| compound | symmetry | system | theory | remark | lowest thermodynamically stable charge state [e] |
|---|---|---|---|---|---|
| B3 AlAs | - | W(i) center | r2SCAN with HSE06 band edges | a lower state may be missing | 0.00 |
| rhombohedral ZnInGaO4 | R3m | Cr(Ga) center | hybrid DFT (HSE06) | this method missed its lab check | 0.00 |
| ferroelectric LiNbO3 | R3c | interstitial Ru | DD-RSH-CAM | a lower state may be missing; a further charge may be stable; this method missed its lab check | 0.00 |
| zircon (ZrSiO4) | - | W(i) center | hybrid DFT (HSE06) | a lower state may be missing; the carriers may be the host's own; a charge may not be stable; this method missed its lab check | -4 |
| B-Ta2O5 | - | Ru(i) center | hybrid DFT (HSE06) | a lower state may be missing; a further charge may be stable; this method missed its lab check | 0.00 |
| tetragonal PbTiO3 | - | Ru(Ti) center | DD-RSH-CAM | a charge may not be stable; a further charge may be stable | -4 |
| HfZrO4 | P-1 | Ge on Zr's site, an ordered alloy | hybrid DFT (HSE06) | - | -2 |
| 2H-WSe2 | P63/mmc | Hf on W's site | DD-RSH-CAM | - | -2 |
| α-CaF2 | - | Ti(Ca) center | r2SCAN with HSE06 band edges | a charge may not be stable; this method missed its lab check | -2 |
| monoclinic Al7BN8 | Cm | Mg(Al) center, atomically ordered alloy, substitution at the 4b Wyckoff site, 4 neighbouring N atoms, average site–N distance 1.90 Å | r2SCAN with HSE06 band edges | a lower state may be missing; a further charge may be stable; this method missed its lab check | -1 |
| cubic GaAs | - | Al(i) center | r2SCAN with HSE06 band edges | a lower state may be missing | 0.00 |
| zinc-blende InP | F-43m | O(P) center | hybrid DFT (HSE06) | a charge may not be stable; this method missed its lab check | -1 |